Formula, Space group, System, Functional, Electron effective mass [m_0]
ScGaAlN3, P3m1, -, DFT-PBEsol, 0.46
ordered Hg₀.₅Zn₀.₅S, "P3m1, trigonal", -, GLLB-SC, 0.12
w-boron nitride, "P6₃mc, hexagonal", +2.25% shear strain between [11-20] and [0001], SCAN, 0.41
KYSe₂, "R-3m, rhombohedral", -, DFT (LDA), 0.47